Simulation summary

1. CsCaBr2Cl (space group Cmmm): DFT-LDA directionally averaged hole effective mass (harmonic mean) 1.283 m_e
2. Sn₃Ag₂ (space group P3̄m1), in the unit cell of Ag₂In₃: DFT (PBEsol) electronic DOS in a window of about ±0.2 eV centered on the Fermi energy 0.420 states/eV per atom